ordered Mg0.8Zn0.2Se (R3m) | HSEsol | volume: 25 Å³/atom
Ag2Ga2TeS3 (C2), temperature: 600, bands: hse06, carriers: holes, doping: 19 | perturbation theory (r2SCAN) | AMSET input high-frequency relative permittivity: 7.1